Formula; Space group; Case; Theory; Remark; Result
gaseous C5H7O (SMILES O=C1[CH]CCC1); -; -; ωB97M-V//ωB97X-D3(BJ); not checked against measurements; adiabatic electron affinity 1.52 eV
homogeneous gas-phase protolytic reaction between MoOCl4 and HI producing MoOCl3I and HCl; -; -; ωB97X-D3(BJ); -; "length of the reacting Mo–Cl bond in the first reactant 2.27 Å; Mo–Cl Mayer bond order in the first reactant (reacting bond) 1.09; q_Hirshfeld(Mo) in the first reactant 0.82 e; reacting H-I bond distance in reactant 2 1.61 Å; MBO of the reacting H–I bond in reactant 2 0.99"
NH2/NH-terminated amorphous Si3N4 (4.3 NH2/nm², 4.3 NH/nm²); -; "reaction [C5H7O2]* + Ru(EtCp)2 → EtCp* + [C5H7O2]Ru(EtCp) (Ru(EtCp)2 = bis(ethylcyclopentadienyl)ruthenium) at a full inhibitor layer of acetylacetone (enol) (bound by Hacac + NH2* → C5H7O2* + NH3; 3.4 per nm²), 1.16 nm² periodic slab model"; ωB97M-V//r²SCAN+rVV10; "not checked against measurements; from a constrained structure, not a true saddle; its edge-sharing tetrahedra may be unusually reactive; one patch of a glass that a learned potential made; the slab has a lower form"; "ΔE_TS (vs. separated reactants) 7.27 eV; barrier height measured from the adsorbed state 8.16 eV"
a free-standing (101) film of 12 cation layers cut from monoclinic (P21/c) HfO2; -; bare; r²SCAN+rVV10; not checked against measurements; "surface stress f along the 5.18 Å cell axis (f > 0 for tension) 1.42 N/m; surface stress σ_s perpendicular to the 5.18 Å cell vector (negative if compressive) -0.56 N/m; magnitude of the surface shear stress along the 5.18 Å cell edge 0.01 N/m"
CoSi; P2_13; iron incorporated on the cobalt sublattice; DFT (PBEsol); it's magnetic in only some functionals; μ_Fe of the defect atom (local, > 0 if aligned with the cell moment) 0.00 μB
Ti silicate Ti-O bond cleavage by HCl (Ti(OH)3-OSi(OH)3 cluster, water as solvent); -; with 3 extra waters treated explicitly, 1 mol L⁻¹ preassembled etchant, metal first coordinates the incoming group; ωB97M-V/C-PCM//B3LYP-D4; "this method missed its lab check; includes the metal's uptake of water; the metal may hold too few waters; forms with a further bridge, which can be much lower, were left out"; product-complex free energy at 25 °C, referenced to the free reactants 13.0 kJ/mol
Au; Fm-3m; Ni_Au at the ISF on the (111) plane; r2SCAN meta-GGA; -; "magnetic moment of Ni at the site nearest the fault plane 0.82 μB; magnetic moment of Ni far from the fault 0.36 μB"
slab model of the monoclinic HfO2 (-111) surface (P21/c, free-standing, 6 cation layers); -; bare, doped with 1 Y for Hf and 1 interstitial H per 44 Å² cell, dopants in the middle layers; r²SCAN+rVV10; "not checked against measurements; the k-mesh can miss a band edge"; "ionization potential (IP) at the face with the higher vacuum level 6.84 eV; ionization energy (IE) on the side with the lower vacuum energy 6.70 eV; electron affinity referenced to the higher of the slab's two vacuum levels 2.66 eV; electron affinity (E_vac − E_C), lower-E_vac surface 2.52 eV; calculated VBM–CBM gap (counting any surface states) 4.18 eV"
platinum (111) surface with adsorbed CO; -; periodic surface cell of 1.29 square nanometres; optB88-vdW//rev-vdW-DF2; -; "average binding energy per adsorbate at 0.8 per nm², with negative meaning bound -1.82 eV; average binding energy per adsorbate at 2.3 per nm², with negative meaning bound -1.75 eV; average binding energy per adsorbate at 4.7 per nm², with negative meaning bound -1.72 eV; average binding energy per adsorbate at 7.0 per nm², with negative meaning bound -1.68 eV; average binding energy per adsorbate at 9.3 per nm², with negative meaning bound -1.58 eV; average binding energy per adsorbate at 11.7 per nm², with negative meaning bound -1.36 eV"
Rh; Fm-3m; in compression along [100], other stresses relaxed; RPBE; -; "compressive Cauchy stress at a compressive strain of 0.8% 2.33 GPa; compressive Cauchy stress at a compressive strain of 2% 5.87 GPa; compressive Cauchy stress at a compressive strain of 4% 11.7 GPa; compressive Cauchy stress at a compressive strain of 6% 17.2 GPa; compressive Cauchy stress at a compressive strain of 8% 22.2 GPa; compressive Cauchy stress at a compressive strain of 10% 26.2 GPa"
amorphous InGaZnO4 of low density (4.75 g/cm³); -; "O atom (bonded to 1 In, 1 Ga and 2 Zn; 3.44 Å from the defect) at an O vacancy holding one H (charge +1; as H on metal; the missing O was bonded to 2 In and 1 Ga; nearest metals Ga at 1.9 Å, In at 2.4 Å, In at 2.9 Å, Zn at 3.3 Å and Zn at 4.0 Å)"; r2SCAN meta-GGA; "such values missed their lab check; a learned potential made the glass"; "¹⁷O quadrupolar coupling constant C_Q -1.68 MHz; quadrupolar asymmetry parameter η_Q 0.47"
slab model of the monoclinic Hf0.5Zr0.5O2 (110) surface (P21/c, free-standing, 8 cation layers); -; alternating Hf and Zr planes, 2 O per surface per 38 Å² cell replaced by 2 F each; LDA on r²SCAN+rVV10 geometries; not checked against measurements; "surface energy (mean of both faces, relative to the crystal and free HF and H2O at 0 K) -0.28 J m⁻²; relative energy ΔE with the bulk m-phase (P21/c) and isolated HF and H2O at 0 K as reference states -84.5 meV per cation; E(parent bulk) − E(monoclinic P21/c bulk) 0.3 meV per cation; ΔE_rxn per O exchanged for 2 F (clean-slab reference, HF consumed, H2O formed, negative if favored) -2.293 eV; unsigned vacuum potential jump ΔV_vac between opposite faces 0.04 eV"
BuOH adsorbed on bare Ru(0001); -; coverage 0.99 per nm², intact; r²SCAN+rVV10; -; "shortest O(adsorbate)-Ru(surface) bond length 2.24 Å; maximum change in C–O bond length upon adsorption 0.023 Å; maximum change in C–H bond length upon adsorption 0.020 Å; maximum change in O–H bond length upon adsorption 0.010 Å"
RuAl; Pm-3m; substrate-free layer, 0.42 nm thick, parallel to the (110) plane, thickness of 2 atomic planes; r2SCAN meta-GGA; this method missed its lab check on elements' work functions; electron work function 4.60 eV
adsorbed Au atom on suspended single-layer penta-PdSe2; -; -; rev-vdW-DF2; "depends on the cell's size; not checked against measurements"; binding energy of the free neutral atom to the sheet (positive if bound) 1.73 eV
MnCl2(s); R-3m; etch reaction MnCl2(s) + 2 CO(g) → MnCl2(CO)2(g); r²SCAN+rVV10; another spin state is close in energy; energy change of the overall reaction per etched atom 1.39 eV
gaseous Fe(CO)(NO); -; name: carbonyl(nitrosyl)iron; ωB97X-D3(BJ); -; "Hirshfeld charge on Fe 0.28 e; CO ligand charge (Hirshfeld) -0.04 e; Hirshfeld charge on the nitrosyl ligand -0.24 e; integrated spin density on the Fe atom (Hirshfeld partitioning) 2.54; carbonyl ligand Hirshfeld spin population -0.14; Hirshfeld spin population on the nitrosyl ligand -1.40"
amorphous In-Ga-Zn-O (In:Ga:Zn = 1:4:1); -; "In atom (neighbours O at 2.00, 2.03, 2.08, 2.36 and 2.45 Å; nearest metal Ga at 3.01 Å; 4.17 Å from the defect) at interstitial H (charge 0; as H on metal; nearest metals Zn at 1.7 Å, Zn at 1.8 Å, Ga at 2.9 Å, Ga at 3.0 Å and In at 3.1 Å)"; HSE06 on r²SCAN geometries; "a learned potential made the glass; the structure isn't a minimum in HSE06; this form is never the stable one in HSE06"; "s-like net spin within the atom's PAW radius -0.001 electrons; p contribution to the atom's net spin in its projector augmented-wave (PAW) sphere 0.000 electrons; n_d↑ − n_d↓ in the atom's PAW sphere 0.001 electrons"
4H-SiC (space group P6₃mc) in which Sn replaces 2.08% of the Si atoms (1.0×10²¹ cm⁻³); -; neutral dopant in a periodic supercell, hexagonal site with 4 C neighbors, undoped r2SCAN lattice parameters, 3m site symmetry, without SOC; HSE06 on r²SCAN geometries; "not checked against measurements; another form is close in energy, and other methods may prefer it"; "change in VBM energy due to doping, with the host atom cores as reference 0.001 eV; unfolded spectral weight of the valence band maximum 97 %; Sn share of the VB edge 1.5 %; change in CBM energy due to doping, with the host atom cores as reference 0.011 eV; unfolded weight at the conduction band edge E_c 98 %; atom-projected weight of Sn at the conduction band edge E_C 1.9 %"
HfSiO4; I4_1/amd; nitrogen incorporated on the oxygen sublattice, charge -1, atom: Hf with 1 N at 2.02 Å and 7 O at 2.13 to 2.33 Å, 2.0 Å from the defect; HSE06 ΔSCF on r²SCAN geometries; "such values missed their lab check, which had only other elements; the frozen core may make Hf's shifts 10 to 20% too large"; Hf 4f XPS chemical shift relative to the defect-free host -1.11 eV
a-Al2O3 with an OH site density of 7.2 sites/nm²; -; "bis(tert-butylimido)bis(dimethylamido)molybdenum adsorbed on a full inhibitor layer of ethanol (bound by EtOH + OH* → C2H5O* + H2O; 5.4 per nm²), 1.11 nm² periodic slab model"; transition-state theory on optB88-vdW//r²SCAN+rVV10; "not checked against measurements; crowded by its periodic images; one patch of a glass that a learned potential made; the slab has a lower form; with estimated vibrations"; "Arrhenius activation energy of molecular desorption at 250 °C 1.09 eV; log10(k_des/s⁻¹) for molecular desorption at 150 °C 6.7; log10(k_des/s⁻¹) for molecular desorption at 250 °C 9.2; log10(k_des/s⁻¹) for molecular desorption at 350 °C 10.9"
cleavage of the Si–O bond in Si(CH3)3-OSiH3, a molecular model of low-k organosilicate glass, by aqueous HF; -; associative pathway, 3 additional explicit waters, etchant concentration 1 mol/L; DLPNO-CCSD(T)/CBS//B3LYP-D4 plus ωB97M-V/SMD solvation; this method missed its lab check; "Gibbs energy of activation at 25 °C taken as the largest increase from the reactants or any preceding minimum 120.6 kJ/mol; log10 of the Eyring rate constant per bond (s⁻¹) at 25 °C and 1 M etchant -8.3"
AlN; -; antimony incorporated on the aluminum sublattice, charge state -2; r²SCAN + T-matrix; "not checked against measurements; the defect's scattering is probably a little low; a weak resonance can come from the cell's size"; resonant frequency of phonon–defect scattering 2.4 THz
interface between two C11b MoSi2(110) slabs with an interlayer of 7.1 H atoms per nm²; -; from bottom to top, no twist between close-packed directions; r²SCAN + Landauer transport; "this method missed its lab check on sharp joins of pure metals; an idealized interface; sensitive to the cell, as the crystal has few channels; a lower structure may exist"; "areal resistance 13.7 fΩ m²; average probability of electron reflection 60.8 %; Landauer conductance per unit area 0.04425 ×10¹⁵ S/m²"